Calculated properties

## MnVCo6Ga4 (C2/m)
GGA-PBEsol results
energy relative to the composition-weighted average of MnCo3Ga2 and VCo3Ga2 in their Cmmm forms: -14.48 meV atom⁻¹
Poisson's ratio (Voigt–Reuss–Hill average): 0.322
polycrystalline P-wave velocity: 5.976 km/s
shear sound speed (polycrystalline): 3.062 km/s
Debye temperature ΘD from the average sound velocity: 453.4 K